compound & symmetry & method & ΔE$_{f}$ [eV atom⁻¹] & expt. \\
\hline
Na$_{4}$CuI$_{5}$ & No. 71 & HSE06 hybrid DFT & -1.20 & - \\
LiAgTe & No. 216 & DFT (PBEsol) & -0.54 & - \\
SnS$_{2}$ (stannic sulfide) & No. 166 & rVV10 & -0.50 & SnS2 (P-3m1): formation enthalpy = -167.4 kJ/mol (298 K) \\
Au$_{2}$Ga$_{2}$TeSe$_{3}$ & No. 5 & PET-OMat-S (machine-learned potential) & -0.30 & - \\
ordered Ge$_{1.5}$Sn$_{0.5}$O$_{3}$ & No. 148 & DFT (PBEsol) & -1.29 & - \\
K$_{2}$Ag$_{2}$TiS$_{4}$ & No. 21 & DFT (PBEsol) & -1.01 & - \\
WIr2Ni & P4/mmm & r2SCAN meta-GGA & -0.13 & - \\
Al$_{2}$PTaO$_{8}$ & No. 65 & r2SCAN meta-GGA & -2.79 & - \\
MgRuGa & No. 47 & r2SCAN meta-GGA & -0.25 & - \\
Tl$_{2}$Cu$_{6}$Se$_{3}$S & No. 8 & DFT-LDA & -0.16 & - \\
ordered Hf$_{0.5}$Zr$_{0.5}$Cr$_{2}$ & No. 216 & HSE06 hybrid DFT & 0.72 & - \\
Na$_{2}$RaSnSe$_{4}$ & No. 121 & r2SCAN+D3(BJ) & -1.32 & - \\